| formula | case | method | remark | result |
|---|---|---|---|---|
| isolated W⁰–Tl⁰ atom pair | spin-polarized (unrestricted), lowest state found | scalar-relativistic r²SCAN | - | net number of unpaired spins (2.6 Å apart) 5 |
| an isolated pair of neutral Mo and Ru atoms | lowest electronic state found, spin-unrestricted | scalar-relativistic MP2 | less sure, as one determinant describes the pair poorly; unlike r2SCAN's | net number of unpaired spins (1.1 Å apart) 2; net number of unpaired spins (1.6 Å apart) 0.00; net number of unpaired spins (1.8 Å apart) 0.00 |
| isolated Sb⁰–La⁰ atom pair | spin-polarized (unrestricted), lowest state found | scalar-relativistic r²SCAN | - | net number of unpaired spins (0.35 Å apart) 2; net number of unpaired spins (0.4 Å apart) 2; net number of unpaired spins (0.45 Å apart) 2; net number of unpaired spins (0.5 Å apart) 2; net number of unpaired spins (0.6 Å apart) 2; net number of unpaired spins (0.7 Å apart) 0.00 |
| an isolated pair of neutral Cl and Ta atoms | lowest electronic state found, spin-unrestricted | scalar-relativistic PBE0 | unlike r2SCAN's | net number of unpaired spins (0.7 Å apart) 0.00; net number of unpaired spins (1.2 Å apart) 2; net number of unpaired spins (1.3 Å apart) 2; net number of unpaired spins (1.4 Å apart) 2; net number of unpaired spins (1.5 Å apart) 2; net number of unpaired spins (1.6 Å apart) 2 |
| isolated Kr⁰–Hf⁰ atom pair | spin-polarized (unrestricted), lowest state found | scalar-relativistic r²SCAN | spin-contaminated, so the true ground state's may differ | net number of unpaired spins (2 Å apart) 2; net number of unpaired spins (2.2 Å apart) 2; net number of unpaired spins (2.4 Å apart) 2 |
| isolated Au⁰–Pb⁰ atom pair | spin-polarized (unrestricted), lowest state found | scalar-relativistic LDA | unlike r2SCAN's | net number of unpaired spins (1.5 Å apart) 1 |
| an isolated pair of neutral P and Ag atoms | lowest electronic state found, spin-unrestricted | scalar-relativistic LDA | unlike r2SCAN's | net number of unpaired spins (0.8 Å apart) 0.00 |
| isolated Pd⁰–Te⁰ atom pair | spin-polarized (unrestricted), lowest state found | scalar-relativistic r²SCAN | - | net number of unpaired spins (1.5 Å apart) 2; net number of unpaired spins (1.6 Å apart) 2; net number of unpaired spins (1.8 Å apart) 2; net number of unpaired spins (2 Å apart) 2; net number of unpaired spins (2.2 Å apart) 2 |
| isolated As⁰–Te⁰ atom pair | spin-polarized (unrestricted), lowest state found | scalar-relativistic LDA | unlike r2SCAN's | net number of unpaired spins (0.7 Å apart) 1 |
| an isolated pair of neutral As and Ta atoms | lowest electronic state found, spin-unrestricted | scalar-relativistic r²SCAN | - | net number of unpaired spins (0.8 Å apart) 0.00; net number of unpaired spins (0.9 Å apart) 0.00; net number of unpaired spins (1 Å apart) 2; net number of unpaired spins (1.1 Å apart) 2; net number of unpaired spins (1.3 Å apart) 4; net number of unpaired spins (1.4 Å apart) 4 |
| isolated Sr⁰–Sn⁰ atom pair | spin-polarized (unrestricted), lowest state found | scalar-relativistic MP2 | unlike r2SCAN's | net number of unpaired spins (0.5 Å apart) 6; net number of unpaired spins (0.7 Å apart) 0.00 |
| isolated B⁰–Pb⁰ atom pair | spin-polarized (unrestricted), lowest state found | scalar-relativistic LDA | unlike r2SCAN's | net number of unpaired spins (1.8 Å apart) 1 |
| isolated F⁰–Ti⁰ atom pair | spin-polarized (unrestricted), lowest state found | scalar-relativistic r²SCAN | - | net number of unpaired spins (0.125 Å apart) 1; net number of unpaired spins (0.15 Å apart) 1; net number of unpaired spins (0.2 Å apart) 1; net number of unpaired spins (0.25 Å apart) 1; net number of unpaired spins (0.3 Å apart) 1; net number of unpaired spins (0.35 Å apart) 1 |
| isolated P⁰–Tl⁰ atom pair | spin-polarized (unrestricted), lowest state found | scalar-relativistic MP2 | unlike r2SCAN's | net number of unpaired spins (0.5 Å apart) 0.00; net number of unpaired spins (0.6 Å apart) 2; net number of unpaired spins (2 Å apart) 0.00 |
| isolated Si⁰–I⁰ atom pair | spin-polarized (unrestricted), lowest state found | scalar-relativistic r²SCAN | - | net number of unpaired spins (2 Å apart) 1; net number of unpaired spins (2.2 Å apart) 1 |
| an isolated pair of neutral C and O atoms | lowest electronic state found, spin-unrestricted | scalar-relativistic r²SCAN | - | net number of unpaired spins (0.8 Å apart) 0.00; net number of unpaired spins (0.9 Å apart) 0.00; net number of unpaired spins (1 Å apart) 0.00 |
| an isolated pair of neutral S and As atoms | lowest electronic state found, spin-unrestricted | scalar-relativistic CCSD(T) | unlike r2SCAN's | net number of unpaired spins (0.4 Å apart) 1; net number of unpaired spins (0.6 Å apart) 1 |
| isolated O⁰–Mo⁰ atom pair | spin-polarized (unrestricted), lowest state found | scalar-relativistic r²SCAN | - | net number of unpaired spins (0.45 Å apart) 0.00; net number of unpaired spins (0.5 Å apart) 0.00; net number of unpaired spins (0.6 Å apart) 0.00; net number of unpaired spins (0.7 Å apart) 0.00; net number of unpaired spins (0.8 Å apart) 2; net number of unpaired spins (0.9 Å apart) 2 |
| isolated He⁰–Ni⁰ atom pair | spin-polarized (unrestricted), lowest state found | scalar-relativistic r²SCAN | - | net number of unpaired spins (2.4 Å apart) 2; net number of unpaired spins (2.6 Å apart) 2; net number of unpaired spins (2.8 Å apart) 2 |
| isolated neutral Ar–Ar diatomic system | spin-polarized (unrestricted), lowest state found | scalar-relativistic r²SCAN | - | net number of unpaired spins (0.45 Å apart) 2; net number of unpaired spins (0.5 Å apart) 2; net number of unpaired spins (0.6 Å apart) 2; net number of unpaired spins (0.8 Å apart) 2; net number of unpaired spins (0.9 Å apart) 2; net number of unpaired spins (1 Å apart) 2 |
| isolated Ti⁰–Ni⁰ atom pair | spin-polarized (unrestricted), lowest state found | scalar-relativistic r²SCAN | spin-contaminated, so the true ground state's may differ | net number of unpaired spins (0.25 Å apart) 0.00; net number of unpaired spins (0.3 Å apart) 0.00; net number of unpaired spins (0.35 Å apart) 0.00 |
| isolated Pt⁰–Pb⁰ atom pair | spin-polarized (unrestricted), lowest state found | scalar-relativistic PBE0 | unlike r2SCAN's | net number of unpaired spins (0.5 Å apart) 2; net number of unpaired spins (1.5 Å apart) 0.00 |
| isolated Rb⁰–Lu⁰ atom pair | spin-polarized (unrestricted), lowest state found | scalar-relativistic PBE0 | unlike r2SCAN's | net number of unpaired spins (0.5 Å apart) 0.00; net number of unpaired spins (1.2 Å apart) 2; net number of unpaired spins (1.3 Å apart) 2; net number of unpaired spins (1.4 Å apart) 2; net number of unpaired spins (1.5 Å apart) 2 |
| isolated Ca⁰–Kr⁰ atom pair | spin-polarized (unrestricted), lowest state found | scalar-relativistic LDA | unlike r2SCAN's | net number of unpaired spins (1.1 Å apart) 2 |